Computed values

PBEsol on rescaled r2SCAN geometries predicts that diffusion of interstitial N in Os (P63/mmc, hexagonal) (remark: the same calculation in r2SCAN missed its lab check on diffusivities; reaching this path from the most stable site may cost more) has a classical migration barrier in the [001] direction (no zero-point correction) of 1.15 eV and a diffusion barrier along [001] with r2SCAN zero-point correction of 1.11 eV.

r2SCAN+rVV10 on rescaled r2SCAN geometries predicts that diffusion of interstitial O in Ta4N5 (I4/m, tetragonal) (remark: not checked against measurements) has a classical migration barrier in the [001] direction (no zero-point correction) of 2.11 eV and a diffusion barrier along [001] with r2SCAN zero-point correction of 2.09 eV.

r2SCAN+rVV10 on rescaled r2SCAN geometries predicts that N migration by the interstitial mechanism in Mo2C (Pbcn) (at rest N takes a site of C and pushes that atom out) (remark: not checked against measurements; the lowest interstitial has a host atom off its site, which may take a high barrier to reach; in the undisturbed crystal it would dissolve less, bind to vacancies more strongly and perhaps move faster; reaching this path from the most stable site may cost more) has a classical migration barrier in the [001] direction (no zero-point correction) of 1.57 eV and a diffusion barrier along [001] with r2SCAN zero-point correction of 1.56 eV.